First-principles data

We ran rev-vdW-DF2 on subsurface interstitial O under the Al-terminated γ-TiAl(110) surface (indices of the four-atom cell, the most weakly bound atom of an adsorbed layer of 10.2 O atoms/nm² (7 per cell), with the others left on the surface, most stable site 2.15 to 5 Å deep) and found that its z(O) − z(top atoms of clean surface) is -2.83 Å, its shortest d(O–Al) is 1.88 Å, its shortest d(O–Ti) is 2.03 Å, its shortest distance from this oxygen atom to another oxygen atom of the layer is 3.01 Å and its partial charge on O from Bader analysis is -1.57 e.
When one adsorbed Mg atom on an Zn(0001) substrate is calculated with PBEsol (remark: the same calculation in r2SCAN+rVV10 missed its lab check on metal adatoms), the E_ads (vs. isolated atom, negative = bound) is -0.720 eV.
When cyclo[CH2CH2CH2CH2CH2CH2CH2CH2] adsorbed on Al/Cu-terminated θ-CuAl2(101) is calculated with optB88-vdW//rev-vdW-DF2 (remark: the same calculation in rev-vdW-DF2 missed its lab check), the ΔE_ads (negative for stable adsorption) is -0.63 eV and the energy of formation from CH4(g) and H2(g) is 4.83 eV.
We ran LAK on r²SCAN geometries on an O atom (neighbours Ga at 1.82 Å (which has 3 O), Ga at 1.87 Å (4 O), Ga at 1.91 Å (5 O); 3.06 Å from the defect) at an O vacancy holding one H (charge 0; as H on metal; the missing O was bonded to 1 In and 2 Ga; nearest metals Ga at 1.8 Å, Ga at 2.2 Å, In at 2.2 Å, Ga at 2.9 Å and Ga at 3.3 Å) in a-In-Ga-O (cation ratio In:Ga = 1:5) (remark: a learned potential made the glass; it may ionize in a larger cell; this form is never the stable one in HSE06) and found that its s-like net spin within the atom's PAW radius is 0.006 electrons and its atomic p spin population (PAW sphere) is 0.038 electrons.
When the 12 Zn atoms in a-In–Ga–Zn–O with cation ratio In:Ga:Zn = 3:2:1 (non-defective cell, melt-quench realization 6) is calculated with r2SCAN (remark: such values missed their lab check; a learned potential made the glass), the average absolute nuclear quadrupole coupling constant C_Q of ⁶⁷Zn across all sites is 20.8 MHz, the ⟨abs(C_Q)⟩ of ⁶⁷Zn over the 7 sites with 4 Zn–O bonds each is 20.0 MHz and the ⟨abs(C_Q)⟩ of ⁶⁷Zn over the 5 sites with 5 Zn–O bonds each is 21.9 MHz.
When the S_Si defect in 4H-carborundum (P6_3mc, #186) (4H polytype, charge 0, Cs symmetry, local vibrational mode: the highest of 4 found about its light atoms, mostly of atoms other than the defect's S, in a phonon gap) is calculated with r2SCAN, the kinetic energy fraction of the mode localized on a C atom near the defect is 0.27, the fraction of the mode's kinetic energy on a C atom 1.81 Å from the defect's S atom (largest fraction among 3 such atoms) is 0.20, the 2nd highest kinetic energy distribution (KED) fraction among the 3 carbon atoms 1.81 Å from the defect's sulfur is 0.14, the fraction of the mode's kinetic energy on a C atom 1.81 Å from the defect's S atom (3rd largest fraction among 3 such atoms) is 0.07 and the mode kinetic energy fraction on the defect S is 0.04.
We ran r²SCAN+rVV10 on the ligand transfer F* + AlCl(CH3)2 → Cl* + AlF(CH3)2, which hands Cl to a top Hf atom (originally bonded to 6 F; already with 1 Cl in place of as many F) on HfF4(100) (1.52 nm² cell) (remark: the saddle may be that of another motion) and found that its Cl-Hf separation at the saddle point (bond formed in the reaction) is 2.41 Å, its Al-F separation at the saddle point (bond formed in the reaction) is 1.77 Å, its r(Al-Cl) at the TS, bond broken is 3.84 Å and its lower-bound estimate of the imaginary harmonic frequency at the transition state is 36 1/cm.
We ran r²SCAN with HSE06 band edges on Fe on Dy's site in cubic Dy2O3 (on the 8a site with 6 O neighbours at a mean 2.28 Å) (remark: less sure for a partly filled d or f shell; the host's gap may be too narrow; this method missed its lab check) and found that its ε(2+/+) − Ev is 1.15 eV, its Ec − ε(2+/+) is 4.31 eV, its ε(+/0) − Ev is 1.44 eV, its Ec − ε(+/0) is 4.01 eV, its ε(0/−) − Ev is 3.61 eV and its Ec − ε(0/−) is 1.85 eV.
We ran harmonic transition-state theory on RPBE//rev-vdW-DF2 on dissociation of adsorbed Si3H8 into adsorbed SiH3SiH2SiH2 and adsorbed H on Ni-terminated δ-Ni2Si(100), axes ordered b < a < c, at a CH2CHCH2 precoverage of 2.9 nm⁻² (surface cell area 1.05 nm²) (remark: the layer rearranges into a higher form than its reference, and a lower one may exist) and found that its log10 of the reactive sticking probability at 300 °C, assuming no blocking by the layer is -7.4.
We ran r²SCAN ΔSCF on an In atom (with a share of the trapped electrons; neighbours O at 2.18, 2.24, 2.25 and 2.36 Å; nearest metal In at 3.08 Å; 1.6 Å from the defect) at an O vacancy holding one H (charge -1; as H on metal; the missing O was bonded to 2 In and 2 Ga; nearest metals In at 1.6 Å, In at 2.0 Å, Ga at 2.2 Å, Ga at 3.0 Å and Ga at 3.3 Å) in a-In-Ga-O (cation ratio In:Ga = 2:1) (remark: not checked against measurements; a learned potential made the glass; it may ionize in a larger cell; metals trap two of the electrons, and in HSE06 such forms are almost never as stable as charge +1; includes a lasting rearrangement of the glass; without the cell's charged background, about 0.2 eV higher per unit of positive charge) and found that its indium 3d core-level binding energy minus its mean value in the film without defects is -0.74 eV.
We ran transition-state theory on rev-vdW-DF2 with r²SCAN+rVV10's prefactor on an individual Sb atom on an uncovered NiAl(110) substrate (remark: the same calculation in r2SCAN+rVV10 missed its lab check on barriers) and found that its hopping rate per path in the second easiest direction at 25 °C is 510 s⁻¹, its hopping rate per path in the second easiest direction at 100 °C is 42000 s⁻¹, its hopping rate per path in the second easiest direction at 250 °C is 6.5e+06 s⁻¹ and its hopping rate per path in the second easiest direction at 400 °C is 1.1e+08 s⁻¹.
We ran HSE06+rVV10 on r²SCAN+rVV10 geometries on 1T-PtS2 monolayer, free-standing, with adjacent upper-face and lower-face S vacancies at minimum separation and one Cs atom (adsorption site, 46-atom periodic sheet) and found that its E_HOMO vs. vacuum level on the side with the atom is -4.96 eV and its LUMO level, with the atom-side vacuum level as zero is -3.75 eV.